{"formula": "alpha-Al2O3", "sg": "R-3c", "case": "C on O's site next to a vacancy of O, charge -1, C1 symmetry", "xc": "PBEsol at r2SCAN's lattice", "mean distance from C to 4 Al neighbours (for the defect's C) [Å]": 1.881}